[DD-r2SCANH with spin-orbit coupling] MgHgZn2Se4 (I-42m): theoretical bandgap energy = 2.21 eV
[r2SCAN] AgCuInTm (F-43m, #216) (remark: 4f levels left out): theoretical bandgap energy = 0.00 eV
[r2SCAN] (110)-oriented CdTe2Zn surface (I-42d, #122): specific surface energy = 0.29 J m⁻²
[r2SCAN+U] CoO5RuSr (P21/c, #14): bulk modulus = 91 GPa
[r2SCANh] Mg16Zn16TeS31 (Imm2): average volume per atom = 21.3 Å³ per atom
[r2SCAN] BaAl5 (P6/mmm): calculated density = 3.46 g/cm³, energy relative to competing phases = 76 meV/atom, energy of cohesion = 3.49 eV/atom, N(EF) = 0.40 per eV per atom
[r2SCAN] Hf4N5Ti (R-3m, #166), B(i) center: change in total magnetic moment of the cell on adding one B atom = 0.00 μ_B
[a search for surface states (r2SCAN+rVV10)] AlAs8Ga7 (F-43m, #216): theoretical extent of unoccupied surface states into the band gap = 0.00 eV, theoretical extent of occupied surface states into the band gap = 0.00 eV, theoretical energy range of the band gap covered by surface states = 0.00 eV
[r2SCAN] Al4FeY (P21/m, #11): calculated density = 4.02 g/cm³, energy of cohesion = 4.20 eV/atom, N(EF) = 0.327 per eV per atom
[r2SCAN] Ge2Zn2Zr (Cmcm, #63): average volume per atom = 16.6 Å³ per atom
[r2SCAN+U] SrBiFeTiO6 (R3), (11-20) surface: E_ads(CO) on a metal or metalloid ion = -0.31 eV
[r2SCAN] (001)-oriented RhTa5 surface (Cmmm, #65) (remark: on the Ta7Rh4 side of (001), with the saddle 0.88 eV below the gas): r2SCAN H2O(g) dissociative chemisorption barrier = 0.00 eV
[r2SCAN] Ag2GeMgSe4 (Pc, #7): r2SCAN high-frequency relative permittivity = 6.82
[HSE06] GeO6SrTe (P312, #149): static dielectric constant ε0 = 9.0
[HSE06] K2O8Se2Sn (R-3m, #166): theoretical bandgap energy = 4.41 eV
[r2SCAN] Er2WO6 (P2/c) (remark: 4f moments left out): net magnetization = 0.00 μB per atom